wurtzite AlN (P63mc), Be on Al's site next to Ti on Al's site, in its lowest form at each charge
functional: r2SCAN
remark: not checked against measurements
lowest principal value of the elastic dipole (positive if it expands the crystal) (charge +1, Fermi level at the valence band top): -1.9 eV
middle principal value of the elastic dipole (positive if it expands the crystal) (charge +1, Fermi level at the valence band top): -1.6 eV
highest principal value of the elastic dipole (positive if it expands the crystal) (charge +1, Fermi level at the valence band top): 6.5 eV

alpha-Al2O3 (R-3c), Ga on Al's site next to N on O's site, in its lowest form at each charge
functional: HSE06
remark: not checked against measurements
lowest principal value of the elastic dipole (positive if it expands the crystal) (charge -1, Fermi level at the valence band top): 3.3 eV
middle principal value of the elastic dipole (positive if it expands the crystal) (charge -1, Fermi level at the valence band top): 12.6 eV
highest principal value of the elastic dipole (positive if it expands the crystal) (charge -1, Fermi level at the valence band top): 14.1 eV

m-HfO2, interstitial nitrogen complexed with tin on the hafnium site, in its lowest form at each charge
functional: HSE06
remark: not checked against measurements
lowest principal value of the elastic dipole (positive if it expands the crystal) (charge -3, Fermi level at the valence band top): -1.7 eV
middle principal value of the elastic dipole (positive if it expands the crystal) (charge -3, Fermi level at the valence band top): 4.7 eV
highest principal value of the elastic dipole (positive if it expands the crystal) (charge -3, Fermi level at the valence band top): 19.5 eV

4H-SiC, silicon-site vacancy complexed with antisite carbon on the silicon sublattice, in its lowest form at each charge
functional: HSE06
remark: the spin is unsure; not checked against measurements
lowest principal value of the elastic dipole (positive if it expands the crystal) (charge -1, Fermi level at the valence band top): -13.9 eV
middle principal value of the elastic dipole (positive if it expands the crystal) (charge -1, Fermi level at the valence band top): -12.4 eV
highest principal value of the elastic dipole (positive if it expands the crystal) (charge -1, Fermi level at the valence band top): -4.3 eV

quartz (SiO2) (P3221), zirconium on the silicon site complexed with carbon on the silicon site, in its lowest form at each charge
functional: DD-r²SCAN
remark: the supercell may bias an open shell's anisotropy; not checked against measurements
lowest principal value of the elastic dipole (positive if it expands the crystal) (charge +1, Fermi level at the valence band top): -0.1 eV
middle principal value of the elastic dipole (positive if it expands the crystal) (charge +1, Fermi level at the valence band top): 3.5 eV
highest principal value of the elastic dipole (positive if it expands the crystal) (charge +1, Fermi level at the valence band top): 6.7 eV

ordered Hf0.5Zr0.5O2 (Pc), strontium on the hafnium site complexed with fluorine on the oxygen site, an ordered alloy, in its lowest form at each charge
functional: HSE06
remark: not checked against measurements
lowest principal value of the elastic dipole (positive if it expands the crystal) (charge -1, Fermi level at the valence band top): 13.9 eV
middle principal value of the elastic dipole (positive if it expands the crystal) (charge -1, Fermi level at the valence band top): 16.8 eV
highest principal value of the elastic dipole (positive if it expands the crystal) (charge -1, Fermi level at the valence band top): 23.9 eV

wurtzite GaN (P63mc), iridium on the gallium site, in its lowest form at each charge
functional: r2SCAN
remark: not checked against measurements
lowest principal value of the elastic dipole (positive if it expands the crystal) (charge +2, Fermi level at the valence band top): 1.8 eV
middle principal value of the elastic dipole (positive if it expands the crystal) (charge +2, Fermi level at the valence band top): 9.3 eV
highest principal value of the elastic dipole (positive if it expands the crystal) (charge +2, Fermi level at the valence band top): 9.3 eV